First-principles data

With PET-OMat-S (machine-learned potential), we obtain for ZnTl2SiTe4 (space group No. 121) an average volume per atom of 32.0 Å3/atom.